Simulation summary

PtPdSi (space group Amm2, no. 38), neutral palladium-on-platinum antisite defect (Pd(Pt)) (4-fold site), 36-atom cell, μ_i = μ_i(pure element); r2SCAN+rVV10 (remark: doubtful: it includes the strain energy of another functional's geometry); formation energy E_f 0.05 eV
Ta3Nb (space group Fm-3m, no. 225); DFT (PBE); V/N 18.2 Å3/atom
GeSiO4(100) slab (space group P21, no. 4), 4.4 Å thick film; SevenNet-0+D3(BJ) (machine-learned potential); E_surf 0.56 J/m²
Mo3CrN4 (space group P-3m1), In substituting for Cr, 1 in 4; DFT (PBEsol); near-Fermi-level density of states (DOS, window half-width ≈ 0.4 eV) 0.482 states/eV per atom